Simulation summary

Within r2SCAN+rVV10, BaLaF$_{5}$ [P2$_{1}$/m, no. 11] is found to have an incompressibility of 79 GPa.

Within r2SCAN+U, Li$_{2}$CeMnO$_{4}$ [I$\bar{4}$m2, no. 119] is found to have a D$_{calc}$ of 4.96 g cm⁻³ and an energy relative to the most stable decomposition products of 63 meV per atom.

As measured, Ti2InN (P63/mmc) has a band gap of 0 eV (Cr2AlC type, a metal, no gap). Ti$_{2}$InN MAX phase was studied in r2SCAN+DMFT at 600 K with a fixed double counting, paramagnetic, where its gap in the paramagnetic DMFT spectral function equals 0.0 eV, its mass enhancement m*/m from DFT+DMFT equals 1.20, its DMFT Sommerfeld coefficient per mole of formula units equals 6.1 mJ/(mol K²), its highest DMFT-calculated instantaneous local moment along the quantization axis equals 1.54 μB and its largest long-time local moment (z component, paramagnetic DMFT) equals 0.10 μB.

Within DFT-PBEsol, MnFe$_{2}$B$_{4}$ [Immm, no. 71] is found to have an incompressibility of 305 GPa.

Within DFT (r2SCAN), the ZrNiZn$_{4}$(0 1 0) surface [Cmcm, no. 63] (spin-unpolarized) is found to have a surface energy γ of 1.51 J/m².

MgNi$_{4}$O$_{8}$ [R$\bar{3}$m, no. 166] was studied in r2SCAN+U, where its volume per atom equals 10.3 Å^3/atom.

Within DFT (r2SCAN), HfNb$_{2}$C$_{2}$ [C2/c, no. 15] is found to have an incompressibility of 217 GPa.

Within r2SCAN+rVV10, Li$_{5}$AsSe$_{4}$Cl$_{2}$ [Amm2, no. 38] is found to have a volume per atom of 20.7 Å^3/atom.

When CuAlGeSe4 (tetragonal) is measured, the band gap is 2.25 eV. Within r2SCAN+rVV10, CuAlGeSe$_{4}$ [I$\bar{4}$, no. 82] is found to have a calculated energy band gap of 1.33 eV.

ordered Hf$_{0.5}$Zr$_{0.5}$Ni$_{2}$B$_{2}$ [P4/mmm, no. 123] (spin-unpolarized) was studied in DFT (r2SCAN), where its calculated energy band gap equals 0.00 eV.

Zn$_{2}$SnS$_{4}$ [I$\bar{4}$2m, no. 121] was studied in G0W0 with the Wannier-Mott model (from r2SCAN) (remark: with the binding by the Wannier-Mott model), where its calculated optical gap E$_{opt}$ from G_0W_0 plus the Bethe-Salpeter equation equals 3.19 eV and its G0W0-BSE energy of the first direct exciton equals 3.19 eV.

Fe3Al2Ge [P-3m1] was studied in DFT (r2SCAN), where its incompressibility equals 116 GPa.

Experimentally, LuMo6S8 (R-3) has a band gap of 0 eV (PbMo6S8 type, a metal, no gap). Within DFT (r2SCAN), LuMo6S8 [R-3] is found to have a calculated energy band gap of 0.00 eV.

MnFe$_{3}$Al$_{4}$ [P4/mmm, no. 123] (double counting: fixed, kelvin: 600) was studied in r2SCAN+DMFT at 600 K with a fixed double counting, where its magnetic-ion contribution to the states at the poorer edge of the DMFT gap (0 if there is no gap or a wide band sets it) equals 0.00 %.

the Fe$_{5}$Ga$_{3}$Ge$_{2}$(0 1 0) surface [Cmcm, no. 63] was studied in DFT (r2SCAN), where its surface energy γ equals 1.45 J/m².

Zr$_{5}$H$_{8}$ [I4/m, no. 87] was studied in DFT (r2SCAN), where its shear modulus G equals 38 GPa and its E equals 103 GPa.

Within r2SCAN+U, Na3Fe(CO3)(PO4) [P21/m] is found to have a calculated energy band gap of 3.48 eV.

the Ti$_{3}$Si$_{2}$(1 0 0) surface [P4/mbm, no. 127] was studied in DFT (r2SCAN), where its work function Φ equals 3.89 eV.

Within DFT (r2SCAN), CaBeAs$_{2}$ [Fmm2, no. 42] is found to have a volume per atom of 19.2 Å^3/atom.

Within hybrid DFT (HSE06), VRe$_{2}$O$_{9}$ [Cmc2$_{1}$, no. 36] is found to have a calculated smallest direct gap of 3.22 eV.

Ti$_{2}$Cr$_{3}$Pt$_{3}$ [Pmmm, no. 47] was studied in DFT (r2SCAN), where its largest site-resolved magnetic moment equals 3.16 μB, its μ$_{0M}$ equals 0.23 T, its absolute spin polarisation at the Fermi level equals 24 % and its magnetic energy difference ΔE = E$_{other}$ − E$_{FM}$ (lowest-energy other order) equals -223 meV per magnetic atom.

Within DFT (r2SCAN), Sc$_{2}$GeSe [I4$_{1}$/amd, no. 141] is found to have a magnetic moment of 0.00 μB/atom.

Within r2SCAN+rVV10, the P$_{4}$O$_{7}$Se(0 1 0) surface [P$\bar{1}$, no. 2] is found to have a surface energy γ of 0.14 J/m².

a (10$\bar{1}$1)-oriented Pt3 Tb1 Zn2 surface [P6$_{3}$/mmc, #194] was studied in DFT (r2SCAN), where its surface energy γ equals 1.52 J/m².